Simulation summary

The (001) surface of Ti2AlO5 in Cmcm (4.8-Å-thick slab) was studied in r2SCAN meta-GGA, where its surface energy equals 1.62 J/m2.
Within PET-OMat-S (machine-learned potential), a neutral Y antisite on the Sc site (YSc) in YSc2InN in P4/mmm (30-atom supercell, elemental reference states) is found to have a defect formation energy of 0.22 eV.
TaCo2 in Fd-3m was studied in DFT (PBEsol), where its density of states within about 0.4 eV of the Fermi level equals 1.396 states/eV per atom, its spin polarisation near the Fermi level equals -10.49 % and its largest spin moment on one atom equals 0.308 μB.
TaRh2 in Cmmm was studied in HSE06 hybrid DFT (remark: doubtful: it includes the strain energy of another functional's geometry), where its energy of formation equals -0.78 eV/atom.
Within r2SCAN+rVV10, the (110) surface of copper germanium sulphide in Cmc21 (11.1-Å-thick slab) is found to have a surface energy of 0.59 J/m2.
Within DFT (PBEsol), Rh3Cu3Ag in Cmcm is found to have an energy of formation of 0.11 eV/atom.
Cu at the Pd position (CuPd) (site 3 of 3) in Fe3Co4Pd3 in P3m1 (with 16.7% copper) was studied in DFT (PBEsol), where its lattice constant a equals 2.589 Å, its lattice constant c equals 20.84 Å, its mean distance from the doped site to its 12 nearest neighbours equals 2.567 Å and its change in volume per atom equals -1.386 %.
Si3Ge2Sn in I-4m2 was studied in MACE-MPA-0 (machine-learned potential), where its energy of formation equals 0.07 eV/atom.
Within mBEEF, Bi at the Te position (BiTe) in a sheet of Te2SeO7 (1 out of 8) is found to have an electron affinity of 8.06 eV.
Within BEEF-vdW, the (110) surface of RhCo2Al3 in P4/mmm (8.2-Å-thick slab) is found to have a density of states within about 0.2 eV of the Fermi level of 0.571 states/eV per atom, a spin polarisation near the Fermi level of -15.37 % and a largest spin moment on one atom of 0.307 μB.
Within r2SCAN meta-GGA, Ra at the La position (RaLa) in Ba2LaRuO6 in P-1 (1 out of 4) (remark: not the ground state; doubtful: differences from other cells or methods may come from unequal k-meshes, smearings or other settings) is found to have a largest spin moment on one atom of 1.679 μB.
The (010) surface of Sc3P2 in Pnma (7.5-Å-thick slab) was studied in r2SCAN+D3(BJ)-ATM, where its surface energy equals 1.88 J/m2.
BeGaSiN3 in Cc was studied in r2SCAN meta-GGA, where its mean distance from Ga to its 4 nearest neighbours equals 1.932 Å.
Within DFT (PBEsol), a neutral native Ir interstitial (Ir(i)) in CaTi2Ir3 in P4/mmm (supercell size: 54 atoms) (remark: doubtful) is found to have a density of states within about 0.4 eV of the Fermi level of 0.574 states/eV per atom.
Mg4Zr8In19Pb in Cm was studied in r2SCAN meta-GGA, where its lattice constant a equals 12.58 Å, its lattice constant b equals 8.894 Å and its lattice constant c equals 12.61 Å.
Within evGW0@PBEsol, ScSCl in Pmmn is found to have a calculated band gap of 4.08 eV.
Na at the Mg position (NaMg) in ilmenite-type magnesium metagermanate (1 out of 8) was studied in r2SCAN meta-GGA, where its net spin moment of the cell equals 1 μB and its largest spin moment on one atom equals 0.111 μB.
Within HSE06 hybrid DFT, Se at the Te position (SeTe) (site 2 of 2) in In4SbTe3 in I4/mmm (1 out of 12) (remark: doubtful: it includes the strain energy of another functional's geometry) is found to have a substitution energy of -0.24 eV.
Pd at the Cu position (PdCu) in NbCuAl2 in P4/mmm (1 out of 8) was studied in vdW-DF3-opt1, where its substitution energy equals -0.75 eV.
Within HSE06 hybrid DFT, the (11-20) surface of Nb3WC4 in R-3m (6.3-Å-thick slab) is found to have a work function of 4.07 eV.
Within PBEsol+SOC, U4Si2Ge2O15N in P1 (remark: doubtful: the moment doesn't fit the electron count, so bands are partly filled on this k-mesh) is found to have a calculated widest gap near the Fermi level of 1.789 eV and a calculated gap between filled and empty levels of 0.000 eV.
Within HSE06 hybrid DFT, the (100) surface of YGeS in P4/nmm (11.2 Å film) (remark: doubtful: it includes the strain energy of another functional's geometry) is found to have a surface energy of 1.13 J/m2.
Within r2SCAN meta-GGA, a neutral S vacancy (site 2 of 2) in TiS2 in I4/m (36-atom cell, S-rich) is found to have a defect formation energy of 2.03 eV.
Within DFT (PBEsol), CaPdAuAl2 in Fmm2 is found to have a lattice constant a of 5.827 Å, a lattice constant b of 5.833 Å, a lattice constant c of 11.36 Å, a density of 6.837 g/cm³, a mean distance to the nearest neighbour of 2.648 Å and a mean distance from Pd to its 5 nearest neighbours of 2.533 Å.